{"formula": "β-phase Si3N4(0001) at coverages of 6.0 NH2 nm⁻² and 6.0 NH nm⁻²", "case": "reaction N-H* + AlH3(NEtMe2) → N-AlH2(NEtMe2)* + H2 (first ligand exchange), 1.50 nm² cell", "xc": "r2SCAN+rVV10", "remark": "charges from the smooth valence density", "transition-state Bader charge of the reacting aluminum atom [e]": 2.29}